{"compound": "monoclinic hafnium dioxide", "system": "B substitutional on Hf, defect charge +3, off-center B resembling an interstitial next to a vacancy, scattering by free carriers excluded, 1e20 defects per cm³", "method": "r2SCAN + T-matrix and Boltzmann transport", "remark": "this method missed its lab check on dopants that give free carriers; the defect's scattering is probably a little low; the host's anharmonic force constants fit less well than usual", "mean phonon-defect scattering rate τ⁻¹ at a frequency of 1.5 THz [ns⁻¹]": 15, "mean phonon-defect scattering rate τ⁻¹ at a frequency of 2 THz [ns⁻¹]": 48, "mean phonon-defect scattering rate τ⁻¹ at a frequency of 3 THz [ns⁻¹]": 130, "mean phonon-defect scattering rate τ⁻¹ at a frequency of 4 THz [ns⁻¹]": 130, "mean phonon-defect scattering rate τ⁻¹ at a frequency of 6 THz [ns⁻¹]": 150, "mean phonon-defect scattering rate τ⁻¹ at a frequency of 8 THz [ns⁻¹]": 190}
{"compound": "Si-H bond cleavage in Si(SiH3)(SnH3)(OH)-H (a cluster model of SiGeSn) by F⁻ in aqueous solution", "system": "3 extra explicit H2O, [etchant] = 1 M, associative pathway", "method": "ωB97M-V/SMD//B3LYP-D4", "remark": "this method missed its lab check; no saddle was found, so a constrained structure stands in for it", "electronic energy of TS1 (Si–F bond formation) relative to the isolated reactants [kJ mol⁻¹]": -39.3}
{"compound": "4H-SiC", "space_group": "P63mc", "system": "Ti on Si's site next to interstitial F, 4H polytype, charge 0, spin 1/2, on the quasi-cubic site of Si, about Cs symmetry, nucleus: Ti with 1 F at 1.87 Å, 4 C at 1.99 to 2.20 Å and 3 Si at 2.53 to 2.58 Å, part of the defect and with the most spin", "method": "DD-PBE0 on HSE06 geometries", "remark": "this charge is never the stable one", "atomic spin population (Voronoi partitioning) [electrons]": 0.603}
{"compound": "ZrO2 + 6.25 at.% Ba + 12.5 at.% Nb (cation basis), orthorhombic Pbca, antipolar", "system": "fully relaxed, single Zr26Nb4Ba2O64 SQS", "method": "DFT (PBEsol)", "remark": "not checked against measurements", "ΔE vs. Pca2_1 [meV per formula unit]": -13.6}
{"compound": "polar Pca2_1 ZrO2(001) slab between the Ti faces of two TiB2(0001) electrodes shorted together", "system": "single-domain ferroelectric 8 cation planes thick, misfit taken up by straining AlB2-type TiB2, abrupt interfaces, taking P = 0 for cubic fluorite, P directed from plane 1 toward the opposite interface", "method": "r2SCAN+rVV10", "remark": "not checked against measurements; the film became distorted at an interface", "cation ⟨q_Bader⟩ in cation layer 1 [e]": 2.24, "cation ⟨q_Bader⟩ in cation layer 2 [e]": 2.67, "cation ⟨q_Bader⟩ in cation layer 3 [e]": 2.68, "cation ⟨q_Bader⟩ in cation layer 4 [e]": 2.68, "cation ⟨q_Bader⟩ in cation layer 5 [e]": 2.68, "cation ⟨q_Bader⟩ in cation layer 6 [e]": 2.64}
{"compound": "tetragonal moly disilicide", "space_group": "I4/mmm", "system": "isolated [100] nanowire with a diameter of 2.04 nm, made, 78 atoms per unit cell, composition Mo26Si52", "method": "r2SCAN meta-GGA", "remark": "not checked against measurements; magnetic here, unlike the bulk, perhaps spuriously", "energy per atom relative to the bulk crystal at 0 K [eV per atom]": 0.435, "surface excess energy based on nominal area at 0 K [J/m^2]": 2.65}
{"compound": "(110) facet of NiF2", "system": "reaction Ni(Me2amd)* + F* → Ni vacancy + NiF(Me2amd)(g) (Me2amd = N,N'-dimethylacetamidinate) at a top Ni atom (originally bonded to 5 F), 1.20 nm^2 surface supercell", "method": "HSE06-D3(BJ)//r2SCAN+rVV10", "remark": "not checked against measurements", "desorption energy of the etching product [eV]": 5.47}
{"compound": "HI* dissociation into H* and I* on Cl-precovered, Si-terminated tetragonal WSi2(112) (4.8 Cl/nm²)", "system": "cell cross-section 1.24 nm^2", "method": "rev-vdW-DF2", "remark": "not checked against measurements; the surface itself rearranges; the layer rearranges into a higher form than its reference, and a lower one may exist", "reaction energy with each species adsorbed separately [eV]": -0.93}
{"compound": "added sulfur atom in amorphous MoN", "system": "mean over cells, equilibrium with ideal triplet S2 gas at half occupancy of the most stable site", "method": "PBEsol on rescaled r2SCAN geometries", "remark": "not checked against measurements; a most stable site has a host atom moved to another place, and a lower one may have been missed; a cell of the glass isn't fully settled; a learned potential made the glass", "log₁₀(P_gas/1 bar) at T = 25 °C": -46.8, "log₁₀(P_gas/1 bar) at T = 100 °C": -35.4, "log₁₀(P_gas/1 bar) at T = 400 °C": -15.3}
{"compound": "clean InSb (110)", "system": "reaction Zn(CH3)2(g) → ZnCH3* + CH3* (dissociative adsorption; ZnCH3 goes to the Sb atom and CH3 to the In atom) at two bonded surface atoms (bare In and bare Sb), periodic surface cell, 1.80 nm²", "method": "transition-state theory on ωB97M-V//r2SCAN+rVV10", "remark": "r2SCAN+rVV10 missed its lab check on barriers; a lower path may exist", "log10 of the reaction rate per free site in s⁻¹ from the gas at 1 Torr and 300 °C": 2.6, "log10 of the reaction rate per free site in s⁻¹ from the gas at 1 Torr and 400 °C": 2.5, "log10 of the reaction rate per free site in s⁻¹ from the gas at 1 Torr and 500 °C": 2.5, "log10 k (s⁻¹) for barrier crossing from the adsorbed state, 300 °C": 7.1, "log10 k (s⁻¹) for barrier crossing from the adsorbed state, 400 °C": 7.9, "log10 k (s⁻¹) for barrier crossing from the adsorbed state, 500 °C": 8.5}
{"compound": "Ge(111), with one H on each top Ge atom", "system": "etch step (*Ge)SiBr3 + HBr(g) → *GeH + SiBr4(g) (HBr breaking the last Si-Ge back bond), 1.25 nm² cell", "method": "r2SCAN+rVV10", "length of the new germanium–hydrogen bond in the reaction product [angstrom]": 1.54}
{"compound": "wurtzite GaN alloyed with Sr and Ge at 16.7% and 16.7% of the cation sites, respectively", "system": "fully relaxed, one Ga32Sr8Ge8N48 SQS, uniform switching through the layered hexagonal (P6_3/mmc) structure", "method": "r2SCAN+rVV10", "mean displacement of the anion sublattice relative to the cation sublattice [angstrom]": 1.289, "mean effective charge of an anion over its switching displacement [e]": -2.99}
{"compound": "cubic scandium trialuminide", "space_group": "Pm-3m", "system": "L1₂, equal biaxial tensile strain within (110), zero stress normal to the plane", "method": "r2SCAN meta-GGA", "lowest normal-mode frequency of a small supercell at biaxial strain ε = 8% (centre-of-mass translations omitted, negative for an unstable mode) [THz]": 3.13, "lowest normal-mode frequency of a small supercell at biaxial strain ε = 12% (centre-of-mass translations omitted, negative for an unstable mode) [THz]": 0.96}
{"compound": "a shorted capacitor of wurtzite Al0.67Sc0.33N (0001) between Ni(111) electrodes", "system": "8 cation planes thick, ordered alloy with zigzag chains of the rarer cation, fcc Ni strained to fit the film, abrupt single-domain model, at the interface that the polarization points toward", "method": "r2SCAN+rVV10", "remark": "not checked against measurements", "d_int (last cation plane of the film to first plane of the electrode) [angstrom]": 2.33, "buckling of the interfacial electrode plane [angstrom]": 0.58, "Bader charge per unit area of the electrode half nearer the interface [e/nm²]": -4.57, "mean magnetic moment in the electrode's first plane [μB]": 0.54, "average Bader charge per N atom in the film's outermost N layer [e]": -2.19, "largest outward offset of the film's N from its terminal cation layer [angstrom]": -0.39}
{"compound": "the gas-phase ligand exchange HfI4 + SiH(CH3)3 → HfHI3 + SiI(CH3)3", "method": "CCSD(T)//ωB97X-D3(BJ)", "remark": "not checked against measurements", "ΔH of reaction at 298 K [kJ mol⁻¹]": 95.8}
{"compound": "amorphous multicomponent oxide with In, Ga and Zn cations in a mole ratio of 1:4:1", "system": "Zn atom (bonded to 5 O; 3.97 Å from the defect) at an O vacancy holding one H (charge +1; as H on metal; the missing O was bonded to 3 Ga and 1 Zn; nearest metals Ga at 1.8 Å, Ga at 2.0 Å, Ga at 2.4 Å, Zn at 2.6 Å and Ga at 3.6 Å)", "method": "r2SCAN meta-GGA", "remark": "not checked against measurements; a learned potential made the glass; without the cell's charged background, about 0.2 eV higher per unit of positive charge; with the core hole its sign may differ", "Zn 1s binding energy shift without final-state effects, relative to the Zn average in the defect-free film [eV]": -0.37, "initial-state ΔBE(Zn 1s) vs. the same atom without the defect [eV]": 0.04}
{"compound": "a Si dangling bond (backed by two O and one Si) near the interface of SiO2 on Si(111)", "system": "1.4 Å into the amorphous SiO2 from interface 1, total charge 0, reaction: Si• + HCl → Si-Cl + H", "method": "r2SCAN+rVV10", "remark": "one path at one site in one model; the released atom ends up bonded, not free; the start was held apart, and is no minimum; more than one step, with one saddle converged; the path dips below its start; not checked against measurements", "forward reaction barrier [eV]": 0.15}
{"compound": "amorphous In-Zn oxide (In:Zn = 1:2)", "system": "O atom (bonded to 2 In and 1 Zn; to 2 In and 2 Zn without the defect; 2.44 Å from the defect) at an O vacancy (charge +2; the missing O was bonded to 2 In and 2 Zn; nearest metals Zn at 1.9 Å, In at 1.9 Å, Zn at 2.0 Å, In at 2.5 Å and Zn at 3.0 Å)", "method": "LAK on r2SCAN geometries", "remark": "such values missed their lab check; a learned potential made the glass", "oxygen-17 quadrupolar coupling C_Q [MHz]": 3.78}
{"compound": "cubic Sc2O3", "space_group": "Ia-3", "system": "Mg on Sc's site next to N on O's site, charge 0, on the Sc site with 6 O at 2.08 to 2.16 Å", "method": "r2SCAN meta-GGA", "Bader charge of one Sc atom 4.5 Å from the defect center [e]": 2.07, "Bader charge of one Sc atom 5.6 Å from the defect center [e]": 2.06}
{"compound": "GaSb (F-43m) with Si on 6.25% of the Ga sites (1.1×10²¹ cm⁻³)", "system": "periodic array of neutral dopants, at the undoped r2SCAN+rVV10 lattice, no spin-orbit coupling", "method": "LAK on r2SCAN geometries", "remark": "not checked against measurements", "Ω_cell × rms electron–dopant matrix element Mkk′ for k and k′ 1.03 Å⁻¹ apart at 0.17 eV from the band edge [eV Å³]": 47}
{"compound": "monoclinic zirconium oxide", "system": "pair made of F at an interstitial site and a Cl substitutional on O, charge -1, spin 1/2, on the O site with 3 Zr at a mean 2.09 Å, about C1 symmetry, nucleus: Zr with 7 O at 2.06 to 2.28 Å, 3.16 Å from the atom with the most spin", "method": "PBEsol on HSE06 geometries", "remark": "not checked against measurements", "quadrupole interaction constant eQV_zz/h for zirconium-91 [MHz]": -10.6}
{"compound": "short-circuited Mo(110)/wurtzite Al0.67Sc0.33N(0001)/Mo(110) capacitor", "system": "8 cation planes thick, ordered alloy with zigzag chains of the rarer cation, bcc Mo strained to fit the film, abrupt single-domain model, with 1/3 N removed for each outermost cation at its top interface, polarized toward the top interface", "method": "r2SCAN+rVV10", "remark": "not checked against measurements; includes any change in the interface's reconstruction", "energy change from the stoichiometric interface (relative to N2 at 0 K, uncorrected) [eV per N removed]": 3.09}
{"compound": "an extra In atom in amorphous Ni55W45", "system": "relaxed from the largest voids, mean over sites", "method": "r2SCAN meta-GGA", "remark": "this method missed its lab check; a learned potential made the glass; other atoms move most in some hops; some hops end in hardly any well; single hops understate the barrier to diffusion", "lowest hopping barrier (single jump) [eV]": 2.27}
{"compound": "amorphous InGaZnO4 quenched at 3 K/ps", "system": "O atom (bonded to 1 In, 1 Ga and 1 Zn; 3.42 Å from the defect) at an O vacancy holding one H (charge -1; as H on metal; the missing O was bonded to 1 In, 1 Ga and 1 Zn; nearest metals Ga at 1.6 Å, In at 1.9 Å, Zn at 1.9 Å, Ga at 3.2 Å and In at 3.5 Å)", "method": "r2SCAN meta-GGA", "remark": "such values missed their lab check; a learned potential made the glass; metals trap two of the electrons, and in HSE06 such forms are almost never as stable as charge +1; includes a lasting rearrangement of the glass; the sign means little, as η is near 1", "oxygen-17 quadrupolar coupling C_Q [MHz]": 3.03, "quadrupole asymmetry parameter η": 1}
{"compound": "reaction Hf(HN(CH3)2)(N(CH3)2)2CpN* → Hf(N(CH3)2)2CpN* + HN(CH3)2* on Hf/N-terminated HfN(100)", "method": "rev-vdW-DF2", "remark": "the barrier may be far too high, as the path may not begin at the reactant's lowest pose", "r(Hf···N) of the scissile bond in the transition structure [angstrom]": 3.12, "transition-state imaginary-mode wavenumber with immobile slab atoms, sign dropped [cm^-1]": 49, "net charge on the adsorbate at the saddle point (Bader partitioning) [e]": -1.27, "zero-point energy contribution to the forward activation barrier [eV]": -0.04}
{"compound": "Mo(211) slab, initially bare, with S surface coverage of 16.5 atoms per square nanometre", "system": "reaction 1/2 S2(g) → S(surface), 0.97 nm^2 surface supercell", "method": "rev-vdW-DF2//r2SCAN+rVV10", "remark": "r2SCAN+rVV10 missed its lab check; a rebuilt layer, which a real surface needn't reach; r2SCAN+rVV10's magnetism here may be an artefact", "coverage-averaged reaction energy, 0 → this coverage [eV]": -2.48, "coverage-averaged reaction energy, 12.4 nm⁻² → this coverage [eV]": -1.42}
{"compound": "bixbyite indium sesquioxide", "system": "Bi substitutional on In, charge +1, spin 1/2, on the In site with 6 O at a mean 2.19 Å, about C2 symmetry, nucleus: In with 6 O at 2.12 to 2.26 Å, 3.42 Å from the atom with the most spin, mean of 2 alike", "method": "r2SCAN on HSE06 geometries", "remark": "the isotropic part lacks core polarization", "isotropic hyperfine coupling constant a_iso for ¹¹⁵In [MHz]": -8.75, "anisotropic ¹¹⁵In hyperfine interaction constant b (A∥ = a + 2b) [MHz]": 0.18}
{"compound": "vacant O site with NH introduced, near the interface of amorphous HfO2 on amorphous SiO2", "system": "in the amorphous HfO2, 1.2 Å away from interface 1", "method": "HSE06 hybrid DFT", "remark": "one site in one model; the passivant doesn't stay bonded at the defect; its depth differs with its charge", "net magnetic moment (spin only) in charge state +6 [μB]": 0.00}
{"compound": "a-Ga2O3", "system": "Ga atom (bonded to 4 O; 3.50 Å from the defect) at an O vacancy with one H 3.0 Å away (charge -1; as H on metal; the missing O was bonded to 3 Ga; the metals nearest to the vacant site are Ga at 1.0 Å, Ga at 1.8 Å, Ga at 2.5 Å, Ga at 3.0 Å and Ga at 3.2 Å)", "method": "HSE06 on r2SCAN geometries", "remark": "such values missed their lab check; a learned potential made the glass; metals trap two of the electrons; includes a lasting rearrangement of the glass; the sign means little, as η is near 1", "⁷¹Ga quadrupolar coupling constant C_Q [MHz]": -13.1}
{"compound": "W(110)/m-HfO2(010)/W(110) stack with 5.6 extra O atoms per nm²", "system": "O atom (bonded to 2 W at 2.08 to 2.23 Å, 1 Hf at 2.17 Å and 1 La at 2.79 Å; bonded to the added La; 1.7 Å into the monoclinic HfO2(010) from the electrode's outer plane) at La on Hf's site (2.7 Å into the monoclinic HfO2(010) from the electrode's outer plane) in a stack", "method": "r2SCAN ΔSCF", "remark": "atoms' shifts narrowly missed their lab check; one small model of the interface; includes a wider rearrangement of the stack; atoms move off their sites; the shift's zero is unsure by a few tenths of an eV", "O 1s binding energy shift referenced to the average in defect-free monoclinic HfO2(010) at 3–5.5 Å from the metal [eV]": -0.74}
{"compound": "pristine RuAl(110)", "system": "ordered monolayer of the alcohol C12H26O (R-OH → RO* + ½ H2, R = dodecyl), 5.32 molecules/nm², 2 per cell", "method": "r2SCAN+rVV10 on rev-vdW-DF2 geometries", "remark": "not checked against measurements; r2SCAN+rVV10's magnetism here may be an artefact", "SAM formation energy per molecule vs the unfunctionalized surface and gas-phase precursor (negative if exothermic) [eV]": -1.91, "Φ_bare [eV]": 4.81}
{"compound": "antipolar orthorhombic (Pbca) HfO2 with La on 6.25% of the cation sites and compensating vacancies on 1.56% of the O sites", "system": "clamped to the polar phase's (111) plane at 0% biaxial strain, in its own lowest orientation, one quasi-random Hf30La2O63 cell", "method": "r2SCAN meta-GGA", "remark": "not checked against measurements", "film energy relative to the polar orthorhombic phase (Pca2_1) film [meV per formula unit]": -7.8}